{"compound": "Cu at the Σ7 (321)[-111] symmetric tilt grain boundary in fcc Al", "system": "substituting on the most compressed Al site, one solute atom per 1.19 nm²", "method": "r2SCAN", "remark": "this method missed its lab check", "energy of the segregated solute minus that of the solute on a substitutional site in bulk Al [eV]": 0.03}
{"compound": "Br-atom loss on electron ionization of gaseous RhClBr (products: RhCl⁺ + Br + 2 e⁻)", "method": "PBE0-D3(BJ)//ωB97X-D3(BJ)", "remark": "not checked against measurements", "thermochemical threshold E_th(0 K) [eV]": 11.64}
{"compound": "thermal ALD of Mo3Si on Si-terminated Mo3Si(110) from Mo((CH3)3CN)2(N(CH3)2)2, then SiCl4, then H2", "system": "doses: 10 Pa for 2 s then 100 Pa for 10 s then 100 Pa for 10 s, with 5 s purges", "method": "a mean-field microkinetic model on optB88-vdW//rev-vdW-DF2 (worse than guessing on published processes)", "remark": "this model missed its lab check; growth from the precursor alone may be false; the model has no sink for the precursor's carbon, so any that stays limits growth; saturation is unsure, as dense layers rebuild the surface; no growth of Mo3Si, with solid Si3N4 favoured; that may be false, as this functional puts deposition too far uphill; not yet steady", "net per-cycle Mo growth at 100 °C [atoms/nm²]": 0.00, "net per-cycle Si growth at 100 °C [atoms/nm²]": 0.045}
{"compound": "Sc-doped wurtzite GaN with Sc on 41.7% of cation sites", "system": "(0001) film at -3% biaxial strain, one quasi-random Ga28Sc20N48 cell", "method": "r2SCAN", "remark": "not checked against measurements", "clamped static relative permittivity perpendicular to the c axis": 10.55, "static relative permittivity ε_r along c at constant strain": 12.12}
{"compound": "CH3CH2CH2CH adsorbed on the N/Ti-terminated TiN(100) surface", "method": "rev-vdW-DF2", "net adsorbate charge (Bader partitioning of the electron density) [e]": -0.13, "ΔΦ (after minus before adsorption) at one adsorbate per 1.07 nm² [eV]": -0.20, "maximum harmonic vibrational wavenumber of the adsorbate [cm⁻¹]": 3009}
{"compound": "MIM capacitor with TiN(001) electrodes, amorphous HfO2 and amorphous SiO2 dielectrics and 1.7 added O per nm²", "system": "added F atom (bonded to 1 Si at 1.63 Å and 1 Ti at 2.23 Å with an angle of 158°; 2.1 Å into the amorphous SiO2 from the electrode's outer plane) at F on O's site (2.1 Å into the amorphous SiO2 from the electrode's outer plane) in a stack", "method": "r2SCAN", "remark": "one small model of the interface", "q_Bader(F) in the ground state [e]": -0.89, "electron accumulation on the atom upon its core ionization, counted over bands within approx. 1 eV of the Fermi level": 0.00}
{"compound": "amorphous InGaZnO4 quenched at 270 K/ps", "system": "Ga atom (bonded to 4 O; 3.66 Å from the defect) at interstitial H (charge -1; as H on metal; nearest metals Zn at 1.7 Å, In at 2.0 Å, Zn at 2.1 Å, Ga at 2.7 Å and Ga at 3.4 Å)", "method": "LAK on r2SCAN geometries", "remark": "such values missed their lab check; a learned potential made the glass; usually not the lowest form at this charge", "⁷¹Ga quadrupolar coupling constant C_Q [MHz]": -17.2}
{"compound": "elementary step Zn(C2H5)Cl* + * → ZnCl* + C2H5* on Mo(110)", "method": "optB88-vdW//rev-vdW-DF2", "remark": "the same calculation in rev-vdW-DF2 missed its lab check; only an estimate, as no saddle converged; a reactant or product has no intact minimum", "E_TS relative to the gas-phase reactant [eV]": -0.40}